Calculated properties

With r2SCAN, we obtain for ε-ZrH₂ a net magnetization of 0.0 μB per atom.
Calculations on Sc2VTe5 in C2/m with HSE06+D3 yield a mass density of 6.00 g cm⁻³.
With r2SCAN, we obtain for Hf₃O in #167 a rigidity modulus of 85 GPa and a Young's modulus (Y) of 217 GPa.
With r2SCAN, we obtain for Tl4TiO4 in P21/m a mass density of 7.64 g cm⁻³, an energy relative to the most stable decomposition products of 12 meV per atom and a cohesive energy (E_coh) of 4.30 eV atom⁻¹.
Calculations on W₇Al in #123 with the learned potential PET-MAD, at its own relaxed structure and not DFT's yield a volume after relaxation with a machine learning potential of 15.80 Å^3/atom, a ML-potential energy of formation for structures optimised with the same potential of 0.046 eV atom⁻¹ and an energy relative to competing phases from a machine-learning potential at its own optimized geometries of 81 meV per atom.
Calculations on BaCaPtAs₂ in #63 with r2SCAN yield a calculated E_gap of 0.0 eV.
With r2SCAN, we obtain for a Rh₂O₃(031) slab in #71 a surface energy per unit area of 1.2 J/m².
With HSE06, we obtain for CaRu₂O₆ in #162 a calculated E_gap of 2.4 eV.
Calculations on CaTaWC in #63 with r2SCAN yield an average volume per atom of 21 Å^3/atom.
With r2SCAN, we obtain for a NaTh₂AgSb₂O₂(112) slab in #115 a surface energy per unit area of 0.7 J/m².
Calculations on Ru₂BeO in #156 with r2SCAN yield a formation energy per atom of -1.3 eV atom⁻¹.
With HSE06, we obtain for antipolar orthorhombic ZrO₂ a calculated E_gap of 5.4 eV. Measurements on ZrO2 (phase not stated) find a band gap of 5.8 eV (indirect).